{"formula": "PbHfSe₃Te", "sg": "No. 156", "case": "+0.8% biaxial strain in the (0001) plane", "xc": "SCAN+rVV10", "mean density of states in a window of roughly ±0.2 eV centred on EF [states/eV per atom]": 0.184}
{"formula": "RhLi₃O₄", "sg": "No. 65", "xc": "r2SCAN meta-GGA", "V/N [Å3/atom]": 8.8}